Computed values

Q: What does HSE06 give for substitutional Si on the Zr site (Si_Zr) in HfZrO₄ (#65) (remark: this charge state isn't settled)?
A: The shortest Si–O separation, defect charge +4 is 1.60 Å, the off-center displacement of Si (charge state +4) is 0.78 Å, the shortest Si–O separation, defect charge 0 is 1.85 Å, the off-center displacement of Si (charge state 0) is 0.01 Å, the shortest Si–O separation, defect charge -1 is 1.82 Å and the off-center displacement of Si (charge state -1) is 0.04 Å.